First-principles data

formula & case & method & remark & result \\
\hline
α-cristobalite SiO2(101) with 4.9 single silanols per nm² & those unreacted O-H bonds that were held in place (2 per cell) around the step O-H* + Si(nPr)(OMe)3 → O-Si(nPr)(OMe)2* + MeOH, 1.6 nm² cell & finite-field PBEsol & not checked against measurements; each bond is taken as a local mode & ΣI_IR of their stretches (before the step, E ∥ surface normal) 12 km/mol \\
HfO$_2$ (amorphous, surface OH: 6.7 nm⁻²) & those unreacted O-H bonds that were held in place (4 per cell) around the step O-H* + HfCl4 → O-HfCl3* + HCl, 1.2 nm² cell & finite-field PBEsol & not checked against measurements; one small patch, and a learned potential made the glass; the product may have lower forms; each bond is taken as a local mode & integrated molar absorption coefficient summed over their IR stretching bands (after the step, field normal to the surface) 360 km/mol \\
Ge(100)-(2×1), with one SH and one H on each dimer, and every SH on the same side of the row & those unreacted Ge-H bonds that were held in place (3 per cell) around the step S-H* + MoO2Cl2 → S-MoO2Cl* + HCl, 1.3 nm² cell & finite-field PBEsol & not checked against measurements; each bond is taken as a local mode & ΣI_IR of their stretches (before the step, E ∥ surface normal) 26 km/mol \\
(110)-oriented silicon with hydrogen surface termination outside the reaction site & those unreacted Si-H bonds that were held in place (7 per cell) around the step Br* + H* → HBr(g) (at two bonded surface atoms (Ge-Br and Ge-H)), 1.3 nm² cell & finite-field PBEsol & not checked against measurements; each bond is taken as a local mode & ΣI_IR of their stretches (before the step, E ∥ surface normal) 40 km/mol \\